Calculated properties

| Formula | Symmetry | Case | Functional | Remark | Result |
|---|---|---|---|---|---|
| monoclinic HfO<sub>2</sub> | - | H<sub>i</sub>–Sc<sub>Hf</sub>, charge +1, spin 1/2, about C1 symmetry, nucleus: Sc with 7 O at 2.10 to 2.27 Å and 1 H at 2.27 Å, part of the defect, 2.27 Å from the atom with the most spin | DD-PBE0 on HSE06 geometries | - | Voronoi spin population of the atom -0.010 electrons |
| Si | - | Cr<sub>i</sub>–In<sub>Si</sub>, charge 0, spin 5/2, about C3v symmetry, nucleus: Si with 4 Si at 2.35 to 2.42 Å and 1 Cr at 2.74 Å, 2.74 Å from the atom with the most spin, mean of 3 alike | DD-PBE0 on HSE06 geometries | - | Voronoi spin population of the atom 0.066 electrons |
| AlN | - | Pd<sub>Al</sub> center, charge +1, spin 1, about C3v symmetry, nucleus: Pd with 4 N at 2.00 to 2.05 Å, part of the defect and with the most spin | HSE06 | - | Voronoi spin population of the atom 0.792 electrons; s contribution to the site's PAW-sphere spin magnetisation -0.004 electrons; site-projected net spin of p character (PAW sphere) 0.048 electrons; N<sub>d</sub>↑ − N<sub>d</sub>↓ in the atom's PAW sphere 0.671 electrons; N<sub>f</sub>↑ − N<sub>f</sub>↓ in the atom's PAW sphere 0.001 electrons |
| 4H-CSi | P6<sub>3</sub>mc, no. 186 | Pt<sub>Si</sub> center, 4H polytype, charge 0, spin 1, on the hexagonal site of Si, about Cs symmetry, nucleus: Pt with 4 C at 2.03 to 2.09 Å, part of the defect and with the most spin | HSE06 | the ground state is unsure | Voronoi spin population of the atom 0.661 electrons; s contribution to the site's PAW-sphere spin magnetisation -0.002 electrons; site-projected net spin of p character (PAW sphere) 0.056 electrons; N<sub>d</sub>↑ − N<sub>d</sub>↓ in the atom's PAW sphere 0.424 electrons |
| GaN | - | Zn<sub>Ga</sub>–Cd<sub>Ga</sub>, charge 0, spin 1, about C1 symmetry, nucleus: Cd with 4 N at 2.12 to 2.23 Å, part of the defect, 2.17 Å from the atom with the most spin | DD-PBE0 on HSE06 geometries | - | Voronoi spin population of the atom 0.071 electrons |
| monoclinic O<sub>2</sub>Zr | - | Sc<sub>Zr</sub>–Sc<sub>Zr</sub>, charge -1, spin 1/2, about C1 symmetry, nucleus: Sc with 7 O at 2.06 to 2.27 Å, part of the defect, 2.15 Å from the atom with the most spin | HSE06 | this charge is never the stable one | Voronoi spin population of the atom -0.010 electrons; s contribution to the site's PAW-sphere spin magnetisation -0.001 electrons; site-projected net spin of p character (PAW sphere) -0.002 electrons; N<sub>d</sub>↑ − N<sub>d</sub>↓ in the atom's PAW sphere -0.011 electrons |
| GaP | - | Va<sub>Ga</sub>–Te<sub>P</sub>, charge -1, spin 1/2, about Cs symmetry, nucleus: P with 4 Ga at 2.36 to 2.38 Å, 3.79 Å from the atom with the most spin | HSE06 | - | Voronoi spin population of the atom 0.039 electrons; s contribution to the site's PAW-sphere spin magnetisation 0.002 electrons; site-projected net spin of p character (PAW sphere) 0.023 electrons |
| ordered Hf<sub>0.5</sub>Zr<sub>0.5</sub>O<sub>2</sub> | Pc, no. 7 | Y<sub>Zr</sub> center, polar orthorhombic phase, Hf and Zr in alternate (001) planes, charge 0, spin 1/2, about C1 symmetry, nucleus: Hf with 7 O at 2.03 to 2.28 Å, 4.53 Å from the atom with the most spin | r²SCAN on HSE06 geometries | a lower, rearranged state exists | Voronoi spin population of the atom 0.000 electrons |